Simulation summary

Tc3Mo2Nb3 [Pmmm, orthorhombic]
functional: r2SCAN
V/N: 15.9 Å³/atom

SnCa4Te5 [I4/m, tetragonal]
functional: r²SCAN+rVV10
V/N: 32.1 Å³/atom